DFT results

Formula & System & Theory & Remark & Result \\
\hline
α-cristobalite SiO2(101) with 4.9 single silanols per nm² & C atom (in C2H6AlO3; bonded to 3 H and Al) of the adsorbed product of the step O-AlMe2* + O3 → O-AlMe(CH2-OOOH)* (earlier: AlMe3 monomer binds at O-H and loses Me as CH4), coverage 0.61 per nm² & PBEsol ΔSCF on r²SCAN+rVV10 geometries & its lab check passed, but had no case like this; the product may have lower forms & C 1s core-electron binding energy (CEBE) from the adsorbate-free substrate's vacuum level on a scale anchored to one measured line 289.45 eV \\
bare Ru(0001) & C atom (in C2H6N; bonded to 3 H and N; one of 2 alike) of reacted Sn(NMe2)4 (split into C6H18N3Sn (on Ru) and C2H6N (on Ru)), coverage 0.99 per nm² & r²SCAN ΔSCF on r²SCAN+rVV10 geometries & its lab check passed, but had no case like this; other products may be lower & binding energy Eb of the carbon 1s level with respect to the Fermi energy after calibration to one experimental line 285.22 eV \\
pristine (001) facet of m-HfO₂ & C atom (bonded to 2 O and C, and to O of the surface) of intact adsorbed acetic acid, adsorption density 0.95 nm⁻² & r²SCAN ΔSCF on r²SCAN+rVV10 geometries & its lab check passed, but had no case like this; the surface is metastable, as it has a lower form; at best metastable, as a reacted form is lower; a bond of the surface opens & C 1s core-electron binding energy (CEBE) from the adsorbate-free substrate's vacuum level on a scale anchored to one measured line 295.17 eV \\
Si(100)-2×1 surface saturated with H–Si–Si–OH dimers, all oriented the same way within a row & C atom (in C9H24HfN3; bonded to 2 H, N and C; one of 3 alike) of the adsorbed product of the step O-H* + Hf(NEtMe)4 → O-Hf(NEtMe)3* + HNEtMe, adsorption density 0.85 nm⁻² & r²SCAN ΔSCF on r²SCAN+rVV10 geometries & its lab check passed, but had no case like this; the product may have lower forms & C 1s core-electron binding energy (CEBE) from the adsorbate-free substrate's vacuum level on a scale anchored to one measured line 290.05 eV \\